Computed values

When a zinc–carbon defect pair (Zn(Ga)–C(O)) in beta-gallium sesquioxide (charge 0, spin 1/2, on the Ga site with 4 O at a mean 1.84 Å and the O site with 3 Ga at a mean 1.87 Å, about C1 symmetry, nucleus: Ga with 3 O at 1.84 to 1.88 Å and 1 C at 1.99 Å, 1.99 Å from the atom with the most spin) is calculated with r2SCAN on HSE06 geometries, the ⁶⁹Ga quadrupole coupling constant is -32.2 MHz and the spin-up minus spin-down electron count in the atom's Voronoi cell is 0.017 electrons.
We ran PBEsol on HSE06 geometries on Sn on Ga's site next to interstitial H in wurtzite GaN in P63mc (charge +1, spin 1/2, about Cs symmetry, nucleus: Ga with 4 N at 1.93 to 1.97 Å, 3.2 Å from the atom with the most spin) (remark: this charge is never the stable one) and found that its ⁶⁹Ga quadrupole coupling constant is 6.92 MHz and its spin-up minus spin-down electron count in the atom's Voronoi cell is 0.002 electrons.